Simulation summary

HfS3 (hafnium trisulfide) (No. 11) by HSE06 with spin-orbit coupling where it matters, averaged at 300 K => direction-averaged hole mass from HSE06 0.87 m0
NaAlS2 (No. 122), bands: hse06, direction: fastest, kelvin: 300, field: 100, length: 50, screening: 0.04 by ensemble Monte Carlo (on r²SCAN's valleys corrected by HSE06, with an input set by hand) (remark: with an input chosen by hand) => average electron transit velocity for the first 50 nm traveled in a 100 kV/cm field 1.62 10⁷ cm/s, MC-simulated electron mobility μn along the applied field 360 cm2/V·s
Sc2Mg2Zn (No. 139) by r²SCAN+rVV10 => largest atomic magnetic moment 0.20 μB, μ0M 0.00 T, magnitude of the spin polarisation of the Fermi-level density of states 0.00 %, magnetic energy difference ΔE = E_other − EFM (lowest-energy other order) -7 meV per magnetic atom
HfTi2N(13-1) surface (No. 12) by r2SCAN meta-GGA => vacuum work function 4.06 eV